Calculated properties

S substituting for Ni at the Σ7 (321)[-111] symmetric tilt grain boundary in CsCl-type NiAl, 1.09 solute atoms per nm² by RPBE (remark: not checked against measurements) -> segregation energy from the same sort of site in bulk NiAl (negative if bound) (most stable site) -1.36 eV